First-principles data

Sr2BeO3 (strontium beryllium oxide) [Cmce] by r2SCAN -> Bader partial charge averaged over Sr sites 1.55 e, Bader partial charge averaged over Be sites 1.75 e, Bader partial charge averaged over O sites -1.62 e
NaCu2HgF8 (sodium copper mercury fluoride) [I422] by r2SCAN -> Bader partial charge averaged over Na sites 0.92 e, Bader partial charge averaged over Cu sites 1.49 e, Bader partial charge averaged over Hg sites 1.42 e, Bader partial charge averaged over F sites -0.66 e
Mo-Pd-Pt compound MoPd4Pt [P2/m] by r2SCAN -> Bader partial charge averaged over Mo sites 0.98 e, Bader partial charge averaged over Pd sites -0.12 e, Bader partial charge averaged over Pt sites -0.52 e
Tb2Re3Si5 (terbium rhenium silicide) [P4/mnc] by r2SCAN -> Bader partial charge averaged over Tb sites 1.57 e, Bader partial charge averaged over Re sites -0.81 e, Bader partial charge averaged over Si sites -0.14 e
NaCa2PuF8 [I4/mmm] by r2SCAN+U -> Bader partial charge averaged over Na sites 0.91 e, Bader partial charge averaged over Ca sites 1.70 e, Bader partial charge averaged over Pu sites 2.33 e, Bader partial charge averaged over F sites -0.83 e
Br3I4SSc3 [P3m1] by r2SCAN+rVV10 -> Bader partial charge averaged over Sc sites 1.85 e, Bader partial charge averaged over S sites -1.16 e, Bader partial charge averaged over I sites -0.60 e, Bader partial charge averaged over Br sites -0.66 e
Ca3SiN3H [C2/c] by r2SCAN -> Bader partial charge averaged over Ca sites 1.47 e, Bader partial charge averaged over Si sites 3.13 e, Bader partial charge averaged over N sites -2.25 e, Bader partial charge averaged over H sites -0.79 e
La2Pd4GaSn [P-3m1] by r2SCAN -> Bader partial charge averaged over La sites 1.57 e, Bader partial charge averaged over Pd sites -0.84 e, Bader partial charge averaged over Ga sites 0.14 e, Bader partial charge averaged over Sn sites 0.09 e
PSe5Zr4 [C2/m] by r2SCAN -> Bader partial charge averaged over Zr sites 1.86 e, Bader partial charge averaged over P sites -1.97 e, Bader partial charge averaged over Se sites -1.09 e
AgAsBaS3 [C2/m] by r2SCAN+rVV10 -> Bader partial charge averaged over Ag sites 0.40 e, Bader partial charge averaged over Ba sites 1.52 e, Bader partial charge averaged over As sites 0.75 e, Bader partial charge averaged over S sites -0.89 e
Zr-Ta-Ir-Ga compound ZrTa2Ir2Ga2 [R-3m] by r2SCAN -> Bader partial charge averaged over Zr sites 1.41 e, Bader partial charge averaged over Ta sites 1.46 e, Bader partial charge averaged over Ir sites -1.92 e, Bader partial charge averaged over Ga sites -0.25 e
La5Mg4Ag [P4/mmm] by r2SCAN -> Bader partial charge averaged over La sites 0.77 e, Bader partial charge averaged over Mg sites -0.60 e, Bader partial charge averaged over Ag sites -1.45 e
V-Fe-Co compound VFe3Co2 [C2/m] by r2SCAN -> Bader partial charge averaged over V sites 0.94 e, Bader partial charge averaged over Fe sites 0.01 e, Bader partial charge averaged over Co sites -0.48 e
Ni3AuN (nickel gold nitride) [Cmmm] by r2SCAN -> Bader partial charge averaged over Ni sites 0.55 e, Bader partial charge averaged over Au sites -0.48 e, Bader partial charge averaged over N sites -1.18 e
SrCaCrNbO6 [Pc] by r2SCAN+U -> Bader partial charge averaged over Sr sites 1.62 e, Bader partial charge averaged over Ca sites 1.62 e, Bader partial charge averaged over Cr sites 1.90 e, Bader partial charge averaged over Nb sites 2.82 e, Bader partial charge averaged over O sites -1.33 e
Rh5Ga2Si (rhodium gallium silicide) [Pbam] by r2SCAN -> Bader partial charge averaged over Rh sites -0.49 e, Bader partial charge averaged over Ga sites 0.71 e, Bader partial charge averaged over Si sites 1.06 e
InUBr6 (indium uranium bromide) [R-3] by r2SCAN+U -> Bader partial charge averaged over In sites 0.83 e, Bader partial charge averaged over U sites 2.29 e, Bader partial charge averaged over Br sites -0.52 e
Li3ReH8 (lithium rhenium hydride) [I-42m] by r2SCAN -> Bader partial charge averaged over Li sites 0.90 e, Bader partial charge averaged over Re sites 0.96 e, Bader partial charge averaged over H sites -0.46 e
CdFeO12P3Ti [R3c] by r2SCAN+U -> Bader partial charge averaged over Cd sites 1.47 e, Bader partial charge averaged over Fe sites 2.09 e, Bader partial charge averaged over Ti sites 2.50 e, Bader partial charge averaged over P sites 3.90 e, Bader partial charge averaged over O sites -1.48 e
Y2Zn3 [Cmcm] by r2SCAN -> Bader partial charge averaged over Y sites 1.53 e, Bader partial charge averaged over Zn sites -1.02 e
U4PuO10 (uranium plutonium oxide) [R-3m] by r2SCAN+U -> Bader partial charge averaged over U sites 2.66 e, Bader partial charge averaged over Pu sites 2.39 e, Bader partial charge averaged over O sites -1.30 e
Co-Rh-Pt compound Co8Rh2Pt [C2/m] by r2SCAN -> Bader partial charge averaged over Co sites 0.23 e, Bader partial charge averaged over Rh sites -0.47 e, Bader partial charge averaged over Pt sites -0.95 e
Sc-Ni-Pd compound Sc5Ni2Pd [I4/mcm] by r2SCAN -> Bader partial charge averaged over Sc sites 1.35 e, Bader partial charge averaged over Ni sites -2.03 e, Bader partial charge averaged over Pd sites -2.58 e
Sr-Ni-Zn compound Sr2NiZn2 [C2/m] by r2SCAN -> Bader partial charge averaged over Sr sites 1.28 e, Bader partial charge averaged over Ni sites -0.96 e, Bader partial charge averaged over Zn sites -0.80 e